Computed values

Crystal  System  Theory  Remark  Ruthenium-chlorine distance in the activated complex (bond being broken) [Å]  Modulus of the imaginary harmonic frequency of the transition structure on a rigid slab [cm-1]  net adsorbate charge at the transition state from Bader analysis [e]  Zero-point energy contribution to the forward activation barrier [eV]
RuCl₂(CO)₃* → RuCl(CO)₃* + Cl* on Ru/Si-terminated CsCl-type RuSi(110) with 14.4 Si/nm² preadsorbed  periodic surface cell of 0.97 square nanometres  rev-vdW-DF2  the surface itself rearranges  2.76  49  -0.72  -0.02